crystal	symmetry	system	theory	electron affinity (EA) [eV]
ordered InAs₀.₇₅P₀.₂₅ (001) surface	Pmm2	terminated by a half-occupied layer of In over 2 As, from the bulk band edges	HSE06	4.22
Gd₃ScO₆ (21-34) surface	R-3	terminated by GdO over GdO and O, from the bulk band edges	r2SCAN	0.64
olivine Mn₂GeS₄ (100) surface	-	terminated by Mn over 2 S, from the bulk band edges	HSE06	4.46
Ge3N4	I-43d	(100) surface, ending in half a plane of N over 2 Ge, from the bulk band edges	r2SCAN	4.11